Simulation summary

At the ωB97M-V/C-PCM//B3LYP-D4 with no outer waters and a literature proton hydration energy level, the deprotonation of [Ru(HO2)(OH)3(H2O)2] to [Ru(HO2)(OH)4(H2O)]⁻ and H⁺ in aqueous solution (ligand, in any protonation state: peroxide) (remark: the same calculation in ωB97M-V/SMD missed its lab check) shows an acidity constant pK_a at 25 °C of 6.0.
At the PBE0-D3(BJ)//ωB97X-D3(BJ) level, gaseous ZnMe(NCO) (name: (isocyanato)(methyl)zinc) (remark: not checked against measurements; an electronic state is unsure) shows a vertical IP of 10.33 eV.
At the HSE06 on r²SCAN geometries level, an O atom (bonded to 2 Ga and 2 Zn; 2.47 Å from the defect) at interstitial H (charge +1; as a hydroxyl; nearest metals Ga at 2.3 Å, Zn at 2.5 Å, In at 2.5 Å, Ga at 2.6 Å and Zn at 2.9 Å) in amorphous In-Ga-Zn oxide (In:Ga:Zn = 2:1:2) (remark: such values missed their lab check; a learned potential made the glass) shows a ¹⁷O NMR quadrupolar coupling parameter C_Q of 2.63 MHz.
According to HSE06, the nitrogen-on-oxygen substitutional defect in amorphous indium-gallium-zinc oxide (In:Ga:Zn molar ratio of 5:1:3) (O site, first shell in the undefected cell: 2 Zn at 1.91, 1.98 Å + 2 In at 2.16, 2.23 Å) (remark: a learned potential made the glass; not checked against measurements, and a related check on crystals missed; one site in one model) has an O-vacancy filling reaction energy vs. ½N2 (q_empty = 0, q_filled = -1, E_F at CBM, favorable below zero) of 0.00 eV and an O-vacancy filling reaction energy vs. ½N2 (q_empty = +2, q_filled = -1, E_F at CBM, favorable below zero) of 0.66 eV.
At the ωB97M-V/SMD//B3LYP-D4 level, the wet-chemical oxidation of the Si-H bond in a Si(SiH3)2(OH)-H cluster representing silicon by aqueous HO2⁻ (multistep oxidation in 1 M etchant with 3 extra explicit solvent waters) (remark: this method missed its lab check) shows a ΔE‡_elec(gas) contribution to ΔG‡ (25 °C) of 47.8 kJ mol⁻¹, an implicit solvation term in ΔG‡ (25 °C) of 13.1 kJ mol⁻¹, a ZPE contribution to ΔG‡ at 25 °C of -4.9 kJ mol⁻¹, a thermal enthalpy contribution to ΔG‡ at 25 °C of -2.7 kJ mol⁻¹ and an entropic contribution (−TΔS‡) to the Gibbs free energy of activation at 25 °C of 8.9 kJ mol⁻¹.
According to HSE06, N on O's site in amorphous In-Ga oxide (In:Ga = 1:5) (at an O site originally bonded to Ga at 1.89 Å, Ga at 1.93 Å, Ga at 2.06 Å, Ga at 2.28 Å, Fermi level at the conduction band minimum, against ½N2 and ½O2) (remark: a learned potential made the glass; not checked against measurements, and a related check on crystals missed; one site in one model; includes a lasting rearrangement of the glass) has a ΔE_f (charge +1) of 6.55 eV.
At the ωB97M-V//ωB97X-D3(BJ) level, Cl atom loss from gas-phase WCl2(OH)⁻ to give WCl(OH)⁻ (remark: not checked against measurements; a ground state's spin is unsure) shows a 0 K dissociation energy of 4.25 eV.
At the r²SCAN+rVV10 level, Sn-substituted Pca2₁ HfO2, 6.25% of cation sites (zero stress, one Hf30Sn2O64 special quasirandom structure (SQS)) (remark: not checked against measurements) shows a mean electronic dielectric constant of 4.73.
At the ωB97M-V//ωB97X-D3(BJ) level, formation of the O⁺ fragment ion from gaseous WOCl4⁺ by neutral loss of WCl4 (remark: not checked against measurements) shows a 0 K dissociation energy of 9.21 eV.
At the r²SCAN+rVV10 level, Zr-substituted rutile TiO2 (1 Zr_Ti per 16-f.u. cell) (stress-free, space group Fmmm) (remark: not checked against measurements; its symmetry isn't settled) shows an avg. bond distance for Ti of 1.957 angstrom, a smallest nearest-neighbor distance around Ti of 1.924 angstrom, a CN_eff(Ti) of 6, a maximum Ti displacement from the ideal position of 0.05 angstrom, an avg. bond distance for Zr of 2.067 angstrom and a smallest nearest-neighbor distance around Zr of 2.066 angstrom.
At the r²SCAN (VASP) level, Si-site V at the (111) ISF in CSi (F-43m) (charge state +1) (remark: not checked against measurements; uncertain by about 0.01 eV from the potential step across the fault) shows a dopant segregation energy at the site closest to the fault plane, taken from the side of the polar fault with the lower dopant energy, negative values meaning segregation is favored of 0.131 eV and a dopant segregation energy at the most favorable site near the fault, taken from the side of the polar fault with the lower dopant energy, negative values meaning segregation is favored of 0.031 eV.
At the r2SCAN level, a Ga atom (neighbours O at 1.83, 1.85 and 1.85 Å; H at 1.68 Å; nearest metal In at 3.04 Å; 1.68 Å from the defect) at an O vacancy holding one H (charge +1; as H on metal; the missing O was bonded to 1 In, 1 Ga and 2 Zn; nearest metals Ga at 1.8 Å, Zn at 2.0 Å, Zn at 2.4 Å, In at 2.6 Å and Zn at 3.5 Å) in amorphous In-Ga-Zn oxide (In:Ga:Zn = 2:1:3) (remark: not checked against measurements; a learned potential made the glass; without the cell's charged background, about 0.2 eV higher per unit of positive charge; with the core hole its sign may differ) shows a Ga 1s XPS binding energy shift (initial-state approximation) referenced to the mean of all Ga sites in the defect-free film of 0.52 eV and a ΔE_B(Ga 1s, initial state) with respect to the same site in the defect-free cell of 0.44 eV.
At the HSE06 ΔSCF on r²SCAN+rVV10 geometries level, a C atom (bonded to 3 H and C; one of 2 alike) of intact adsorbed ZnEt2 on bare, unpassivated (0001) surface of the α polymorph of Al2O3 (adsorbate coverage of 0.73 per nm²) (remark: not checked against measurements; at best metastable, as a reacted form is lower) shows a core-level C 1s binding-energy shift (relative to C bonded to 3 H and C in gaseous ZnEt2) of -0.18 eV.
At the CCSD(T)//ωB97X-D3(BJ) level, the gas-phase dissociative ionization e⁻ + CH2(SiMe3)2 → CH2SiMe3 + SiMe3⁺ + 2 e⁻ (parent molecule: bis(trimethylsilyl)methane) (remark: not checked against measurements) shows a 0 K thermochemical limit for the reaction of 10.21 eV.
At the B2GP-PLYP-D3(BJ)//ωB97X-D3(BJ) level, the gas-phase dissociative electron attachment e⁻ + SnF(dmamp) → SnF + dmamp⁻ (dmamp: 1-dimethylamino-2-methyl-2-propoxo) (remark: not checked against measurements) shows a 0 K thermochemical limit for the reaction of 2.51 eV.
At the ωB97M-V/SMD//B3LYP-D4 level, the aqueous cleavage of the Si-N bond of Si(NHSiH3)2F-NHSiH3 (a cluster model of silicon nitride) by HO2⁻ (keeping its O-O bond) (3 further explicit waters, etchant at 1 mol/L, associative path) (remark: this method missed its lab check) shows an electronic energy of the reactant complex relative to the isolated reactants of -35.8 kJ mol⁻¹, an electronic energy of the Si–O bond-forming first transition state with respect to the separated reactants of -28.6 kJ mol⁻¹, an electronic energy ΔE of the first intermediate (an adduct) with the separated reactants as zero of -95.7 kJ mol⁻¹, an electronic energy of the second transition state (hydrogen transfer) with respect to the isolated reactants of -41.1 kJ mol⁻¹, an electronic energy of the addition intermediate Int2 relative to the separated-reactant asymptote of -49.4 kJ mol⁻¹ and an E_elec(TS3, Si–N cleavage) − ΣE_elec(isolated reactants) of -36.1 kJ mol⁻¹.
According to CCSD(T)//ωB97X-D3(BJ), the gas-phase ion-pair formation e⁻ + AlH3(OMe2) → AlH2(OMe2)⁺ + H⁻ + e⁻ (remark: not checked against measurements) has a 0 K thermochemical limit for the reaction of 8.23 eV.
At the r2SCAN level, an O atom (bonded to 4 In; 3.02 Å from the defect) at interstitial H (charge -1; as H on metal; nearest metals In at 1.9 Å, In at 2.0 Å, In at 2.8 Å, In at 2.8 Å and In at 3.3 Å) in glassy In2O3 (remark: such values missed their lab check; a learned potential made the glass; usually not the lowest form at this charge) shows a ¹⁷O NMR quadrupolar coupling parameter C_Q of 2.26 MHz and a η_Q of 0.12.
At the r²SCAN-D4//ωB97X-D3(BJ) level, the gas-phase ion-pair formation e⁻ + SiMe(NH2)2 → SiMe(NH2)⁺ + NH2⁻ + e⁻ (remark: not checked against measurements) shows a 0 K thermochemical limit for the reaction of 10.03 eV.
According to rev-vdW-DF2//r²SCAN+rVV10, MoO2Cl2 on Si(111) terminated by one CH3 group per surface Si atom (intact molecule, surface coverage 0.87 nm^-2) (remark: not checked against measurements; the gap nearly closes, so it's sensitive to the cell and method) has an adsorbate binding energy E_b (more negative = stronger binding) of -0.32 eV.
At the LAK on r²SCAN geometries level, an O atom (bonded to 2 Ga and 1 Zn; 2.83 Å from the defect) at an O vacancy holding one H (charge +1; as H on metal; the missing O was bonded to 1 Ga and 2 Zn; nearest metals Ga at 1.9 Å, Zn at 2.1 Å, Zn at 2.2 Å, Zn at 3.0 Å and Ga at 3.0 Å) in underdense amorphous InGaZnO4 of density 5.24 g/cm³ (remark: such values missed their lab check; a learned potential made the glass; includes a lasting rearrangement of the glass) shows a ¹⁷O NMR quadrupolar coupling parameter C_Q of 5.21 MHz.
According to LC-ωPBE-D3(BJ)/SMD//B3LYP-D4, aqueous Si–Si hydrolysis of the silicon model cluster Si(SiH3)2(OH)–SiH3 (6 additional explicit water molecules, pure water, associative mechanism) (remark: this method missed its lab check; the change with temperature is unreliable) has a log10 of the Eyring rate constant per bond (s⁻¹) in pure water at 80 °C of -4.2 and a log10 of the Eyring rate constant per bond (s⁻¹) in pure water at 160 °C of -3.0.
According to HSE06 on r²SCAN geometries, an O atom (bonded to 2 In and 1 Ga; 3.53 Å from the defect) at an O vacancy holding one H (charge -1; as H on metal; the missing O was bonded to 4 In; nearest metals In at 1.9 Å, In at 2.4 Å, In at 2.7 Å, In at 2.9 Å and In at 3.5 Å) in In-Ga-Zn oxide (amorphous, 2:1:1 metal atomic ratio) (remark: such values missed their lab check; a learned potential made the glass; it may ionize in a larger cell; metals trap two of the electrons, and in HSE06 such forms are almost never as stable as charge +1) has a ¹⁷O NMR quadrupolar coupling parameter C_Q of 5.20 MHz.
At the CCSD(T)//ωB97X-D3(BJ) level, the gas-phase dissociative ionization e⁻ + SnMe2 → SnMe⁺ + CH3 + 2 e⁻ (remark: not checked against measurements) shows a 0 K thermochemical limit for the reaction of 9.14 eV.